Computed values

Ru(0001) (clean) vs. a-SiO2 (4.1 OH nm⁻²), initial uptake of (benzene)(1,3-cyclohexadiene)ruthenium after the inhibitor aniline (100 Pa; a full layer wherever it stays), 10 Pa precursor partial pressure
functional: transition-state theory on rev-vdW-DF2//r2SCAN+rVV10 (no better than guessing on published processes)
remark: this method missed its lab check on sticking probabilities; first steps on ideal surfaces, not a film's selectivity; one patch of a glass that a learned potential made; the limits are for a further step that takes 1 s or no time; the slab has a lower form; this approach missed its lab check on selectivity; uptake on Ru(0001) is rough; uptake on SiO2 may be too low
lower bound on log10(r_uptake on Ru(0001) / r_uptake on SiO2) at 150 °C: -2.6
lower bound on log10(r_uptake on Ru(0001) / r_uptake on SiO2) at 250 °C: -2.0
lower bound on log10(r_uptake on Ru(0001) / r_uptake on SiO2) at 350 °C: -1.7
upper limit of log10 of the uptake rate on Ru(0001) over that on SiO2 at 150 °C: 0.8
upper limit of log10 of the uptake rate on Ru(0001) over that on SiO2 at 250 °C: 3.3
upper limit of log10 of the uptake rate on Ru(0001) over that on SiO2 at 350 °C: 5.0